Cu2Ga2Te3S (C2) (at 300 K) was studied in r2SCAN+rVV10, where its frequency below which heat is carried in 100 nm grains (50%) equals 48 cm-1 and its frequency below which heat is carried in 100 nm grains (90%) equals 90 cm-1.

Nd2Ti2O5S2 (I4/mmm) (at 300 K) was studied in DFT-r2SCAN, where its frequency below which heat is carried in 100 nm grains (50%) equals 103 cm-1 and its frequency below which heat is carried in 100 nm grains (90%) equals 346 cm-1.

Ba3BPS7 (Pnma) (at 300 K) was studied in r2SCAN+rVV10, where its frequency below which heat is carried in 100 nm grains (50%) equals 36 cm-1 and its frequency below which heat is carried in 100 nm grains (90%) equals 118 cm-1.

Within DFT-r2SCAN, HgNa₂O₂ (I4/mmm, no. 139) (calculated at 600 K) is found to have a frequency below which heat is carried in 100 nm grains (50%) of 65 cm-1 and a frequency below which heat is carried in 100 nm grains (90%) of 219 cm-1.

Within DFT-r2SCAN, O₆Sc₂W (P321, no. 150) (calculated at 600 K) is found to have a frequency below which heat is carried in 100 nm grains (50%) of 59 cm-1 and a frequency below which heat is carried in 100 nm grains (90%) of 226 cm-1.

CsO₂Sb (C2/c, no. 15) (calculated at 300 K) was studied in DFT-r2SCAN, where its frequency below which heat is carried in 100 nm grains (50%) equals 51 cm-1 and its frequency below which heat is carried in 100 nm grains (90%) equals 344 cm-1.

Within DFT-r2SCAN, AuCrS₂ (R-3m, no. 166) (calculated at 300 K) is found to have a frequency below which heat is carried in 100 nm grains (50%) of 103 cm-1 and a frequency below which heat is carried in 100 nm grains (90%) of 222 cm-1.

Bi₂FePdZr₂ (I-42d, no. 122) (calculated at 600 K) was studied in DFT-r2SCAN, where its frequency below which heat is carried in 100 nm grains (50%) equals 56 cm-1 and its frequency below which heat is carried in 100 nm grains (90%) equals 106 cm-1.

As₃O₉Sc (Cc, no. 9) (calculated at 600 K) was studied in DFT-r2SCAN, where its frequency below which heat is carried in 100 nm grains (50%) equals 41 cm-1 and its frequency below which heat is carried in 100 nm grains (90%) equals 256 cm-1.

In₂MgO₆V (P1, no. 1) (calculated at 600 K) was studied in r2SCAN+U, where its frequency below which heat is carried in 100 nm grains (50%) equals 74 cm-1 and its frequency below which heat is carried in 100 nm grains (90%) equals 213 cm-1.

ordered Mg₀.₅Zn₀.₅S (Cm, no. 8) (calculated at 300 K) was studied in DFT-r2SCAN, where its frequency below which heat is carried in 100 nm grains (50%) equals 73 cm-1 and its frequency below which heat is carried in 100 nm grains (90%) equals 150 cm-1.

MnO₆Sr₂Ta (P2₁/c, no. 14) (calculated at 600 K) was studied in r2SCAN+U, where its frequency below which heat is carried in 100 nm grains (50%) equals 82 cm-1 and its frequency below which heat is carried in 100 nm grains (90%) equals 381 cm-1.